Calculated properties

HfSi3C2Ge2 (space group Cmm2) by PET-MAD-S 1.6 (machine-learned potential) -> B0 115 GPa
B2AsPO8 (space group I-4) by MACE-MPA-0 (machine-learned potential) -> frequency of the lowest Γ-point optical mode (negative values denote imaginary frequencies) 78.54 cm-1